MoTaS₂Se₂ (P3m1, no. 156), neutral Ta vacancy, 24-atom cell; r2SCAN (remark: doubtful: the average over energy may be far from the value at the Fermi level itself, and can even change the other way); density of states within about 0.4 eV of the Fermi energy 0.240 states/eV per atom
TiS (P63/mmc), Mo substituting for Ti, 1 in 18; r2SCAN+SOC; density of states within about 0.4 eV of the Fermi energy 0.619 states/eV per atom
Nb₃CrS₆ (P6₃22, no. 182), neutral N in an interstitial position, 40-atom cell; LDA; density of states within about 0.4 eV of the Fermi energy 0.328 states/eV per atom; spin polarization around the Fermi energy 27.21 %; total spin magnetic moment of the cell 10.93 μ_B; maximum spin magnetic moment on a single atom 2.447 μ_B
Al₄NiCo₃ (Im3̄m, no. 229), Mn-on-Ni substitution, 1 in 4; PBE; density of states within about 0.4 eV of the Fermi energy 0.573 states/eV per atom; spin polarization around the Fermi energy 12.66 %; total spin magnetic moment of the cell 1.928 μ_B; maximum spin magnetic moment on a single atom 0.268 μ_B